formula & symmetry & case & method & remark & result \\
\hline
CH$_{2}$N* → CH$_{2}$* + N* on the Si-terminated Mo$_{5}$Si$_{3}$(110) surface & - & - & harmonic transition-state theory on rev-vdW-DF2 & this method missed its lab check on barriers & log10 of the forward rate constant in s⁻¹ (200 °C) -1.6; log10 of the forward rate constant in s⁻¹ (300 °C) 1.0; log10 of the forward rate constant in s⁻¹ (400 °C) 2.8; log10 of the backward rate constant in s⁻¹ (300 °C, per site at unit coverages) -0.6 \\
non-crystalline SiO$_{2}$ with 4.1 surface OH groups per square nanometer & - & reaction O-H* + MoOF4 → O-MoOF3* + HF at a full inhibitor layer of acetic acid (bound by AcOH + OH* → C2H3O2* + H2O; 3.4 per nm²), less one molecule per cell,, 10 Pa gas pressure, 1.45 nm² cell & transition-state theory on HSE06-D3(BJ)//r²SCAN+rVV10 & not checked against measurements; one patch of a glass that a learned potential made; the slab has a lower form; with estimated vibrations & log10 of the net rate per site in s⁻¹, ignoring competing reactions (250 °C) -1.2; log10 of the net rate per site in s⁻¹, ignoring competing reactions (400 °C) -1.1; log10 of the net rate per site in s⁻¹, ignoring competing reactions (550 °C) -1.0 \\
otherwise clean GaAs(111)A-2×2 & - & reaction H* + H* → H2(g) (recombinative desorption) at two bonded surface atoms (Ga-H and As-H), 1.66 nm² simulation cell & rev-vdW-DF2//r²SCAN+rVV10 & not checked against measurements & reaction energy (to the separated products) -0.33 eV; reaction energy (to the adsorbed products, before desorption) -0.37 eV; desorption energy of the gaseous product 0.04 eV \\
cubic SrTiO3 & Pm-3m & Ni on Sr's site & DFT-r2SCAN & - & distance from the Ni atom to its nearest neighbour, O (charge +2) 1.79 Å; displacement of the Ni atom from the lattice site (charge +2) 1.14 Å; distance from the Ni atom to its nearest neighbour, O (charge +1) 1.93 Å; displacement of the Ni atom from the lattice site (charge +1) 1.07 Å; distance from the Ni atom to its nearest neighbour, O (charge -1) 2.00 Å; displacement of the Ni atom from the lattice site (charge -1) 1.46 Å \\
C54 TiSi2(001) with one surface Si vacancy per cell & - & 157 Å² surface cell, with a the shortest axis and c the longest & r²SCAN + Boltzmann transport & this method missed its lab check on pure metals; the bare face reconstructs in this cell; includes a change of the whole surface's reconstruction & diffuseness 1 - p of electron scattering (share of drift momentum lost, 0 if specular) 0.466; added resistivity times thickness per surface of a thick film (averaged over current directions) 7.66 μΩ cm nm; added resistivity times thickness per surface of a thick film (current along [100]) 8.04 μΩ cm nm; added resistivity times thickness per surface of a thick film (current along [010]) 7.27 μΩ cm nm; diffuse-scattering cross-section per defect 32.0 Å²; rise in resistivity times thickness over the clean surface's, scaled to one defect per nm² 5.25 μΩ cm nm \\
Zn2SnO4 & P4122 & Ag on Sn's site, in the growth that favours it most, with chemical potentials relative to the elements of 0 eV for Ag and -3.41 eV for Sn & r²SCAN with HSE06 band edges & not checked against measurements & formation energy with Fermi level at valence band top (charge +1) 1.69 eV; formation energy with Fermi level at valence band top (charge 0) 2.96 eV; formation energy with Fermi level at valence band top (charge -1) 4.86 eV; formation energy with Fermi level at valence band top (charge -2) 7.81 eV; formation energy with Fermi level in mid gap 2.96 eV \\
gaseous AlH3(SMe2)⁺ & - & doublet, cation of: (dimethyl sulfide)trihydridoaluminium & ωB97X-D3(BJ) & - & zero-point energy 2.617 eV \\
appearance of Cl⁺ from gaseous CoF$_{2}$Cl under electron impact (co-products: CoF$_{2}$ + 2 e⁻) & - & - & r²SCAN-D4//ωB97X-D3(BJ) & not checked against measurements & thermochemical threshold energy at 0 K 15.75 eV \\
zincblende ZnO with 58.3% Mg cation substitution & - & fully relaxed Mg$_{28}$Zn$_{20}$O$_{48}$ supercell, one special quasi-random structure & DFT-r2SCAN & not checked against measurements & lattice constant a 4.556 Å \\
clean (010) face of orthorhombic NiSi (Pnma, shortest axis b) & - & Ni atom (in C3NiO3; bonded to 3 C, and to Si and 2 Ni of the surface) of reacted Ni(CO)4 (split into C3NiO3 (on Ni and Si) and CO (on Ni)), adsorption density 0.89 nm⁻² & PBEsol ΔSCF on r²SCAN+rVV10 geometries & its lab check passed, but had no case like this; the thin slab distorts; the surface is metastable, as it has a lower form; its calibration, in a metal, may not carry over; other products may be lower; less sure for a transition metal in a compound & core-level Ni 2p3/2 binding energy (from the Fermi level, calibrated to one measured line) 854.15 eV \\
tetragonal (P42/nmc) ZrO2 with Gd on 6.25% of the cation sites and compensating vacancies on 1.56% of the O sites & - & clamped to the polar phase's (111) plane at -1% biaxial strain, in its own lowest orientation, one quasi-random Zr30Gd2O63 cell & r²SCAN+rVV10 & - & effective coordination number of Gd 7.8; mean bond length of Gd 2.339 Å; effective coordination number of Zr 6.8; mean bond length of Zr 2.156 Å; effective coordination number of O 3.4; mean bond length of O 2.165 Å \\
non-crystalline HfO$_{2}$ with 6.7 surface OH groups per square nanometer & - & reaction [C4H10O3P]H* + HfCp(NMe2)3 → [C4H10O3P]Hf(C5H5)(NMe2)2* + HNMe2 (HfCp(NMe2)3 = (cyclopentadienyl)tris(dimethylamido)hafnium) at a full inhibitor layer of butylphosphonic acid (bound by BuPO3H2 + OH* → PC4H10O3* + H2O; 3.3 per nm²), 10 Pa gas pressure, 1.19 nm² cell & transition-state theory on r²SCAN+rVV10 & not checked against measurements; from a constrained structure, not a true saddle; one patch of a glass that a learned potential made; the top may be a constrained point on the way into the layer; with estimated vibrations & log10 of the net rate per site in s⁻¹, ignoring competing reactions (150 °C) 0.7; log10 of the net rate per site in s⁻¹, ignoring competing reactions (250 °C) -0.8; log10 of the net rate per site in s⁻¹, ignoring competing reactions (350 °C) -1.8 \\
tetragonal (P42/nmc) Hf0.5Zr0.5O2 with Al on 6.25% of the cation sites, Y on 6.25% of the cation sites and compensating vacancies on 3.12% of the O sites & - & stress-free, one quasi-random Hf14Zr14Al2Y2O62 cell & HSE06 on r²SCAN+rVV10 geometries & not checked against measurements; the tetragonal cell is distorted, and is tetragonal only on average & highest filled level relative to the polar Pca21 phase's (aligned at the anions) 0.03 eV; lowest empty level relative to the polar Pca21 phase's (aligned at the anions) 0.54 eV \\
gas-phase dissociative ionization e⁻ + AlMe2(CF3) → AlMe(CF3) + CH3⁺ + 2 e⁻ & - & - & B2GP-PLYP-D3(BJ)//ωB97X-D3(BJ) & not checked against measurements & thermochemical threshold energy at 0 K 13.27 eV \\
cobalt metal & No. 225 & free-standing [100] nanowire (d = 0.59 nm), 9 atoms/cell & DFT-PBEsol & a lower magnetic state may have been missed & largest atomic magnetic moment 1.90 μB; lowest atomic magnetic moment (negative if opposed to the largest) 1.51 μB; net sum of the atomic magnetic moments (per 9-atom cell) 16.23 μB \\
gas-phase dissociative ionization e⁻ + C6H6 → Ph⁺ + H + 2 e⁻ & - & parent molecule: benzene & PBE0-D3(BJ)//ωB97X-D3(BJ) & - & thermochemical threshold energy at 0 K 12.90 eV \\
hydroxylated m-ZrO$_{2}$($\bar{1}$11) with 4.5 bridging OH/nm² & - & MoCl5 adsorbed on a full inhibitor layer of butylphosphonic acid (bound by BuPO3H2 + OH* → PC4H10O3* + H2O; 4.5 per nm²), less one molecule per cell,, 1.33 nm² periodic slab model & r²SCAN+rVV10 & not checked against measurements; the reference layer relaxed to a lower form & molecular adsorption energy (negative if bound) -0.69 eV \\
non-crystalline InGaZnO$_{4}$ formed by cooling at 270 kelvin per picosecond & - & O atom (bonded to 2 Ga and 1 Zn; to 1 In, 2 Ga and 1 Zn without the defect; 2.64 Å from the defect) at interstitial H (charge -1; as a hydroxyl; nearest metals Ga at 2.5 Å, Ga at 2.6 Å, Zn at 2.6 Å, In at 2.7 Å and Ga at 2.8 Å) & DFT-r2SCAN & such values missed their lab check; a learned potential made the glass; it may ionize in a larger cell; metals trap two of the electrons, and in HSE06 such forms are almost never as stable as charge +1; includes a lasting rearrangement of the glass & quadrupole coupling C_Q of ¹⁷O 3.21 MHz; field-gradient asymmetry η 0.54 \\
WCl$_{5}$ on beta-Si$_{3}$N$_{4}$ (0001) having 6.0 OH/nm² plus 6.0 NH/nm² & - & undissociated, 0.67 molecules/nm² & r²SCAN+rVV10 & not checked against measurements; the surface is metastable, as it has a lower form; a bond of the surface opens & adsorption energy (negative if bound) -1.71 eV \\
trisilylamine adsorbed on a free sheet of graphene & - & undissociated, 0.77 molecules/nm² & r²SCAN+rVV10 & - & shortest nonbonded distance from adsorbate Si to surface C 3.55 Å \\
wurtzite Al$_{0.67}$Sc$_{0.33}$N alloyed with Gd at 16.7% of the cation sites & - & fully relaxed Al$_{24}$Sc$_{16}$Gd$_{8}$N$_{48}$ supercell, one special quasi-random structure & DFT-PBEsol & the same calculation in r2SCAN+rVV10 missed its lab check & electromechanical coupling kt² 26.5 % \\
amorphous silicon oxycarbide with 9% C and no H (modelled as Si42C10O64) & - & one HF molecule, at one cell's bottleneck, in a ring of 13 Si, 1 C and 12 O atoms, centred 2.87 Å from the nearest atom of the undisturbed glass, closest contact H to O 2.29 Å & transition-state theory on r²SCAN+rVV10 & not checked against measurements; the glass is a bond-switching model; may hold only below about 10^3 Pa; for the intact gas, which may also react with the glass; a lower path may be missing; uncertain by an order of magnitude or more; a real film may be far more permeable & log10 of the permeability in mol/(m s Pa) (that cell's, dilute gas, 25 °C) -9.8 \\
monoclinic HfO$_{2}$, space group P21/c, with Ti substituted on 12.5% of the cation sublattice & - & epitaxially strained to the (111) plane of the polar phase at +2% biaxial strain, in its own lowest-energy orientation, single Hf$_{28}$Ti$_{4}$O$_{64}$ SQS & DFT-PBEsol & not checked against measurements & shortest edge of the pseudocubic cell 4.891 Å; middle edge of the pseudocubic cell 5.073 Å; longest edge of the pseudocubic cell 5.265 Å \\
beta-gallium sesquioxide & - & native Ga interstitial, charge +2, spin 1/2, about Cs symmetry, nucleus: O with 3 Ga at 1.84 to 1.94 Å, 4.53 Å from the atom with the most spin, mean of 2 alike & DFT-HSE06 & this charge is never the stable one & principal ¹⁷O hyperfine value (smallest in size) -3.72 MHz; principal ¹⁷O hyperfine value (middle in size) -3.74 MHz; principal ¹⁷O hyperfine value (largest in size) -4.60 MHz; core-polarization part of the isotropic ¹⁷O hyperfine coupling 0.08 MHz \\
an O vacancy in amorphous Ga-Zn oxide (Ga:Zn = 1:5) & - & mean over samples & HISS + transition-state theory with r²SCAN prefactors & a learned potential made the glass; not checked against measurements & log10 of the defect's diffusivity in cm²/s (at 100 °C, Fermi level at the conduction band minimum, with trapping at charge 0) -33.1; log10 of the defect's diffusivity in cm²/s (at 200 °C, Fermi level at the conduction band minimum, with trapping at charge 0) -26.3; log10 of the defect's diffusivity in cm²/s (at 300 °C, Fermi level at the conduction band minimum, with trapping at charge 0) -21.8; log10 of the defect's diffusivity in cm²/s (at 400 °C, Fermi level at the conduction band minimum, with trapping at charge 0) -18.6 \\
B-diniobium pentoxide & No. 15 & Mg dopant on a Nb site, under the most favourable growth conditions for the dopant, Δμ_Mg = -5.62 eV and Δμ_Nb = -7.36 eV relative to the elemental phases & r²SCAN with HSE06 band edges & not checked against measurements & formation energy with Fermi level at valence band top (charge -1) 6.67 eV; formation energy with Fermi level at valence band top (charge -3) 9.26 eV; formation energy with Fermi level in mid gap 3.17 eV \\
Si vacancy on Ni/Si-terminated fluorite NiSi2(110) & - & non-reconstructed surface & PBEsol + transition-state theory with r²SCAN vibrations & the same calculation in r2SCAN missed its lab check on pure metals' adatoms; this ideal face wouldn't be stable in equilibrium & log10 of the defect's own diffusion coefficient in cm²/s at 300 °C (across [-110]) -11.1 \\
gaseous GeH3(NHMe) & - & - & PBE0-D3(BJ) & - & shortest Ge-H distance (centre to ligand) 1.528 Å; longest Ge-H distance (centre to ligand) 1.540 Å; Ge-N distance (centre to ligand) 1.834 Å; intrinsic atomic orbital charge on the central Ge 0.63 e; Bader charge on the central Ge 1.60 e \\
bare Si(100), with buckled dimers (p(2×2)) & - & band of the N-C stretch of CH3 bonded to N (mixed with the rock of CH3 bonded to C; the lower in wavenumber of 2 such; 2 modes per cell) at the reacting site after the step Hf(NEtMe)4 → Hf(NEtMe)3* + NEtMe*, 1.2 nm² cell & rev-vdW-DF2 & the product may have lower forms & mean length of the stretching bonds 1.472 Å \\
gaseous RhCp(CO)(PMe3) & - & name: carbonyl(cyclopentadienyl)(trimethylphosphine)rhodium & r²SCAN-D4//ωB97X-D3(BJ) & not checked against measurements; the ion is at best metastable; a dipole-bound anion wouldn't show in this basis & adiabatic electron affinity 0.05 eV \\
gas-phase dissociative electron attachment e⁻ + Mo(iPrCp)H → MoH⁻ + iPrCp & - & - & ωB97M-V//ωB97X-D3(BJ) & not checked against measurements; a ground state's spin is unsure & thermochemical threshold energy at 0 K 2.59 eV \\
amorphous In-Ga oxide (In:Ga = 1:1) & - & O atom (bonded to 2 In and 1 Ga; to 1 In and 2 Ga without the defect; 3.83 Å from the defect) at an O vacancy (charge 0; the missing O was bonded to 1 In and 2 Ga; nearest metals Ga at 1.7 Å, Ga at 1.7 Å, In at 2.5 Å, In at 2.9 Å and Ga at 3.2 Å) & LAK on r²SCAN geometries & such values missed their lab check; a learned potential made the glass & quadrupole coupling C_Q of ¹⁷O 4.17 MHz \\